Calculated properties

According to r2SCAN, CoNiAu2Sn4 [C2/m] has a shortest distance from Co to its first shell of neighbours of 2.591 Å and a longest distance from Co to its first shell of neighbours of 2.663 Å.